With RPBE//r2SCAN+rVV10, we obtain for the reaction SiMe2(tBu)(NMe2) → SiMe2(tBu)* + NMe2* (SiMe2(tBu)(NMe2) = (tert-butyl)(dimethylamino)dimethylsilane) on clean Cu(111) (0.88 nm² supercell) (remark: not checked against measurements) a final-state energy with products adsorbed, relative to reactants at infinite separation of 2.12 eV.
Calculations on host O atom near the interface of a-HfO2 on a-InGaZn4O7 (0.9 Å into the amorphous InGaZn4O7 from interface 2, total charge +1, reaction: O-H → H on another O, sought towards the channel's middle) with r2SCAN meta-GGA (remark: one path at one site in one model; only H's modes are counted, with one too many at the saddle; not checked against measurements) yield a vibrational zero-point term in the forward activation barrier for ¹H of 0.010 eV, a ΔE_ZPE‡ (forward, D) of 0.007 eV, a ZPE(transition state) − ZPE(final state) for hydrogen of 0.001 eV, a ΔZPE of the reverse barrier with deuterium of 0.001 eV, a zero-point energy of the products minus that of the reactants, with hydrogen of 0.009 eV and a ΔE_ZPE (reaction, D) of 0.007 eV.
Calculations on trimethylgallium adsorbed on a-HfO2 (6.7 OH/nm²) (1.19 nm² supercell) with ωB97M-V//r2SCAN+rVV10 (remark: not checked against measurements; one patch of a glass that a learned potential made) yield an E_ads of the molecule (negative = bound) of -1.13 eV.
Calculations on the reaction O-H* + Hf(NMe2)4 → O-Hf(NMe2)3* + HNMe2 (Hf(NMe2)4 = tetrakis(dimethylamido)hafnium) at a full inhibitor layer of trimethoxy(propyl)silane (bound by Si(nPr)(OMe)3 + H* → SiC5H13O2* + CH4O; 2.0 per nm²) on a-WO3 with 4.1 OH/nm² (W native oxide model) (1.46 nm² supercell) with r2SCAN+rVV10 (remark: not checked against measurements; from a constrained structure, not a true saddle; its electronic state is in doubt; one patch of a glass that a learned potential made) yield a ΔE‡ (from the adsorbed state) of 1.03 eV.
Calculations on the formation of Si(CH3)(NH2)2(OP(O)(OH)2) and SiH3(NH2) from Si(CH3)(NH2)2(NHSiH3) and H3PO4 in water (1 M undissociated species in pure water, implicit solvent only) with PBE0-D3(BJ)/SMD//B3LYP-D4 (remark: checked against only a few measurements) yield a free energy of reaction ΔG_r (T = 25 °C) of -77.9 kJ/mol.
With LC-ωPBE-D3(BJ)/SMD//B3LYP-D4, we obtain for the aqueous oxidation of the Ge-Sn bond of GeH3-SnH3 (a cluster model of GeSn) by peracetic acid (3 further explicit waters, etchant at 1 mol/L, one-step oxidation) (remark: this method missed its lab check; the change with temperature is unreliable; B3LYP-D4 and ωB97M-V disagree, so the saddle may be misplaced) a log₁₀(k_TST/s⁻¹) per bond (80 °C, [etchant] = 1 M) of -12.6.
Calculations on the (111) ISF in cubic zinc telluride (ZnTe) (F-43m, no. 216) (free-electron density of 10×10²⁰ /cm³) with r2SCAN meta-GGA (remark: not checked against measurements) yield a planar fault energy of 20.0 mJ/m².
Calculations on wurtzite GaN doped with 16.7% La on the cation sites ((0001) layer biaxially strained by -2%, one Ga40La8N48 quasirandom cell, no configurational averaging) with DFT (PBEsol) (remark: not checked against measurements) yield a cell length a of 3.250 Å and a c-axis lattice constant of 5.410 Å.
Calculations on a Ga atom (bonded to 4 O; 2.91 Å from the defect) at interstitial H (charge +1; as a hydroxyl; nearest metals Ga at 2.4 Å, In at 2.7 Å, In at 2.8 Å, Ga at 2.9 Å and Zn at 3.0 Å) in amorphous In-Ga-Zn oxide (In:Ga:Zn = 2:1:1) with HSE06 on r2SCAN geometries (remark: such values missed their lab check; a learned potential made the glass) yield a ⁷¹Ga C_Q of 14.6 MHz.
With transition-state theory on HSE06-D3(BJ)//r2SCAN+rVV10, we obtain for AlCl3 adsorbed on methylated a-SiO2 representing SiOCH, with surface densities of 2.8 nm⁻² for Si-CH3 and 1.4 nm⁻² for OH (1.45 nm² supercell) (remark: not checked against measurements; one patch of a glass that a learned potential made; the slab may have a lower form) a k_B T² d ln k_des/dT for molecular desorption at 250 °C of 1.40 eV, a log10 of the rate constant for non-dissociative desorption in s⁻¹ at 150 °C of 0.2, a log10 of the rate constant for non-dissociative desorption in s⁻¹ at 250 °C of 3.4, a log10 of the rate constant for non-dissociative desorption in s⁻¹ at 350 °C of 5.6 and a log10 of the rate constant for non-dissociative desorption in s⁻¹ at 450 °C of 7.1.
Calculations on a stack of MoSe2, WSe2 and WSe2 (bottom to top) in AbA CaC BcB stacking (sites labeled bottom to top, uppercase for anions and lowercase for cations, strained to the same lattice parameter) with r2SCAN+rVV10 (remark: not checked against measurements) yield an upward e⁻ transfer (layer 1 → layer 2) of -2.58 ×10¹² cm⁻² and an upward e⁻ transfer (layer 2 → layer 3) of -1.34 ×10¹² cm⁻².
Calculations on slip along [100] on the (001) plane of tetragonal titanium(IV) oxide (TiO2) (P4_2/mnm, no. 136) (slip between atomic layers separated by 1.48 Å) with r2SCAN meta-GGA yield a magnitude of the slip vector of 4.596 Å.
Calculations on the HI adsorbate on the Co/Si-terminated CoSi2(110) facet with r2SCAN+rVV10//rev-vdW-DF2 (remark: the same calculation in rev-vdW-DF2 missed its lab check; some starts fell apart, so it may be short-lived) yield an adsorbate binding energy (negative = attractive) of -0.58 eV.
Calculations on the rutile SnO2 (112)[1-10] symmetric tilt grain boundary with DFT (PBEsol) (remark: not checked against measurements) yield a grain boundary energy per unit area of 1.336 J/m².
With PBEsol on r2SCAN geometries, we obtain for P on C's site at the antiphase boundary on (110) in SiC (F-43m) (after sliding sideways from the ideal structure, charge +1) (remark: not checked against measurements; the reference site may not be converged) an E_seg at the site nearest the fault plane, negative for binding of -1.288 eV.
With r2SCAN meta-GGA, we obtain for the Σ59 (7-13)[11-2] symmetric tilt grain boundary in CsCl-type RuAl (remark: may depend on the cell's size) a largest interstitial void radius, measured to the nearest nucleus of 2.20 Å.
Calculations on N_O in amorphous In-Ga-Zn-O (In:Ga:Zn = 5:1:6) (O site, defect-free cell: d(O–Zn) = 1.97, 2.33 Å, d(O–In) = 2.05, 2.12 Å) with r2SCAN meta-GGA (remark: a learned potential made the glass; not checked against measurements, and a related check on crystals missed; one site in one model) yield an E(+/-) - E_VBM of 0.67 eV.
Calculations on the reaction Hacac* → acac* + H* on Mo(110) (Hacac: acetylacetone (enol), acac: acetylacetonate) with harmonic transition-state theory on rev-vdW-DF2 (remark: this method missed its lab check on barriers) yield a log10 k_f(200 °C) in s⁻¹ of 8.6, a log10 k_f(300 °C) in s⁻¹ of 9.5, a log10 k_f(400 °C) in s⁻¹ of 10.2, a log10 of the reverse rate constant in s⁻¹ at 300 °C, per site at unit coverages of -2.6 and a log10 of the reaction probability per gas-surface collision at 300 °C of 0.0.
Calculations on the step MoBr2* + H* → MoBr* + HBr* on the Si-terminated (112) facet of the tetragonal phase of MoSi2 with harmonic transition-state theory on optB88-vdW//rev-vdW-DF2 (remark: the same calculation in rev-vdW-DF2 missed its lab check on barriers) yield a base-10 logarithm of the per-site forward rate constant in s⁻¹ at 200 °C and unit coverages of -6.5, a base-10 logarithm of the per-site forward rate constant in s⁻¹ at 300 °C and unit coverages of -3.1, a base-10 logarithm of the per-site forward rate constant in s⁻¹ at 400 °C and unit coverages of -0.6 and a log10 of the reverse rate constant in s⁻¹ at 300 °C, per site at unit coverages of 10.8.
With PBE0-D3(BJ), we obtain for the gas-phase reaction HfF4(OMe2) → HfF4 + Me2O (remark: not checked against measurements) a BDE at 298 K of 77.5 kJ/mol and an entropy of reaction, ΔS_rxn (T = 298 K, P = 1 bar) of 141 J/(mol K).
Calculations on a vacancy of Ge next to a vacancy of Si in zinc-blende SiGe (F-43m) (an ordered alloy, charge -2, spin 1, about Cs symmetry, nucleus: Si with 4 Ge at 2.40 to 2.42 Å, 2.42 Å from the atom with the most spin, mean of 2 alike) with DD-PBE0 on HSE06 geometries (remark: the isotropic part lacks core polarization) yield an isotropic HFCC of ²⁹Si of -9.43 MHz and an axial spin-dipolar term b of the ²⁹Si A-tensor (A∥ = a_iso + 2b) of -2.37 MHz.
Calculations on P on N's site next to a vacancy of N in wurtzite GaN (P63mc) (charge +1) with r2SCAN meta-GGA yield a Bader charge of one Ga atom 1.3 Å from the defect center of 0.92 e, a mean Bader charge on 2 Ga atoms at 2.6 Å from the defect centre of 1.41 e, a mean Bader charge on 2 Ga atoms at 2.8 Å from the defect centre of 1.45 e, a mean Bader charge on 2 N atoms at 2.8 Å from the defect centre of -1.59 e, a Bader charge of one Ga atom 3.3 Å from the defect center of 1.18 e and a mean Bader charge on 2 N atoms at 3.5 Å from the defect centre of -1.60 e.
With binary-encounter-Bethe (BEB) theory on Hartree-Fock orbitals with an ωB97M-V threshold, we obtain for gaseous 1-C4H8 (name: 1-butene) (remark: not checked against measurements) a total electron-impact ionization cross section at 70 eV of 10.2 Å², a total electron-impact ionization cross section at 100 eV of 9.94 Å², a total electron-impact ionization cross section at 200 eV of 7.86 Å², a total electron-impact ionization cross section at 500 eV of 4.59 Å² and a total electron-impact ionization cross section at 1000 eV of 2.78 Å².
With PBEsol on HSE06 geometries, we obtain for the C–B complex (C_N–B_Si) in β-trisilicon tetranitride (charge -1, spin 1/2, on the N site with 3 Si at a mean 1.73 Å, about Cs symmetry, nucleus: Si with 4 N at 1.71 to 1.75 Å, 4.1 Å from the atom with the most spin, mean of 2 alike) (remark: the isotropic part lacks core polarization) an isotropic HFCC of ²⁹Si of -2.78 MHz and an axial spin-dipolar term b of the ²⁹Si A-tensor (A∥ = a_iso + 2b) of -0.45 MHz.